Computed values

Q: What does r2SCAN give for CaLa₂Ni₆ (P6/mmm)?
A: The field gradient Vzz (Ca) is -1.86 ×10²¹ V/m², the field gradient's asymmetry (Ca) is 0.00, the quadrupole coupling size (Ca) is 1.83 MHz, the highest NQR line (Ca) is 0.393 MHz, the field gradient Vzz (La) is -10.2 ×10²¹ V/m² and the field gradient's asymmetry (La) is 0.00.

Q: What does HSE06 give for Th3CmO8 (R-3m)?
A: The calculated band gap is 0.32 eV.